Within DD-PBE0 on HSE06 geometries, Cr on In's site in bixbyite In2O3 in Ia-3 (charge +1, spin 1, on the In site with 6 O at a mean 2.19 Å, about C2 symmetry, nucleus: In with 6 O at 2.11 to 2.26 Å, 3.83 Å from the atom with the most spin, mean of 2 alike) (remark: the isotropic part lacks core polarization) is found to have a ¹¹⁵In isotropic hyperfine constant of 14.2 MHz and an axial component of the ¹¹⁵In hyperfine tensor, (A∥ − a_iso)/2 of -0.51 MHz.